Simulation summary

At the r2SCAN level, a neutral Sc monovacancy (VSc) (8-fold site) in Sc-Pt-Pd-Ag compound Sc4Pt2PdAg (R-3m, rhombohedral) (32-site supercell) shows a density of states within about 0.4 eV of the Fermi level of 0.603 states/eV per atom.